Calculations on a free-standing (100) film of 6 cation layers cut from polar orthorhombic (Pca21) HfO2 (polar axis c, at -1.5% biaxial strain, bare) with r²SCAN+rVV10 (remark: this method missed its lab check) yield a change from the bulk in the spacing between cation layers 1 and 2 (counted from the surface, mean of both faces) of 1.6 %, a change from the bulk in the spacing between cation layers 2 and 3 (counted from the surface, mean of both faces) of 0.8 % and a change from the bulk in the spacing between cation layers 3 and 4 (counted from the surface, mean of both faces) of 0.6 %.

With r²SCAN+rVV10, we obtain for a free-standing (111) film of 5 cation layers cut from non-polar orthorhombic (Pbcn) ZrO2 (indexed on a 5.0 × 5.6 × 5.2 Å cell, bare) (remark: this method missed its lab check; the Pbcn crystal isn't quite a minimum; it may have no barrier to the lower form; only metastable) a change from the bulk in the spacing between cation layers 1 and 2 (counted from the surface, mean of both faces) of 0.3 % and a change from the bulk in the spacing between cation layers 2 and 3 (counted from the surface, mean of both faces) of 0.5 %.